First-principles data

1. Ta3WCu4Al4 (Cm), neutral Ta vacancy (next to 5 Al, 7 Cu, 3 Ta and 1 W), 36-atom host supercell: r2SCAN+SOC density of states within about 0.4 eV of the Fermi energy 0.437 states/eV per atom
2. Rb2SnBr2Cl4 (I4/mmm): r2SCAN+D3(BJ)-ATM electron band mass 0.44 m0
3. CuFeCoGe2 (Pmma): DFT-PBEsol Debye temperature derived from elastic moduli 481.3 K
4. Ta3Nb5P8 (Cm), neutral P-on-Nb antisite (site 2 of 5), 32-atom cell, from the pure elements: DFT-PBEsol E_form 4.4 eV
5. Ta2W3Mo2 (R-3m), (10-11) surface plane, d_slab = 11.4 Å: r2SCAN+SOC workfunction 3.9 eV
6. SrSn2Te3 (Pmc2_1), (110) surface plane, d_slab = 12.1 Å: r2SCAN+rVV10 electron affinity (EA) 3.4 eV
7. NbNiGe (Pnma), (010) surface plane, d_slab = 5.6 Å: DFT-HSE06 (remark: doubtful: it includes the strain energy of another functional's geometry) surface energy 2.5 J/m2
8. Cs2LiTlCl6 (Fm-3m), Na-on-Li substitution, substitution level 1/4: DFT-PBEsol energy of substitution 0.1 eV
9. LiBaInCl6 (P312), (11-20) surface plane, d_slab = 6.6 Å: DFT-HSE06 computed minimum direct band gap 4.673 eV
10. Ca3Pt3Cu (Cmcm): DFT-PBEsol density of states within about 0.4 eV of the Fermi energy 0.413 states/eV per atom
11. Cu2HgSiS3Te (Cm), Ga-on-Si substitution, substitution level 1/4: DFT-PBEsol computed widest gap in the density of states around EF 0.332 eV, computed gap between the highest occupied and lowest unoccupied levels 0.000 eV
12. Pt2Au19Cu14 (R-3), far configuration: r2SCAN+SOC (remark: doubtful: it includes the strain energy of another functional's geometry) binding energy Eb of the defect pair (negative for attraction) 0.032 eV
13. Y3NiIn5 (P-62m), (10-10) surface plane, d_slab = 12.8 Å: HSEsol computed E_gap 0.0 eV
14. ordered In0.5Al0.5As0.25Sb0.75 (P1), (010) surface plane, d_slab = 4.4 Å: optPBE-vdW (remark: doubtful: it includes the strain energy of another functional's geometry) surface energy 0.5 J/m2
15. OsTlO3 (R-3), neutral antisite Tl on the Os sublattice, 40-atom supercell, referenced to the pure elements: DFT-HSE06 (remark: doubtful: it includes the strain energy of another functional's geometry) E_form -3.2 eV
16. TiMoSi (Pnma), (001) surface plane, d_slab = 8.0 Å: vdW-DF2 workfunction 4.3 eV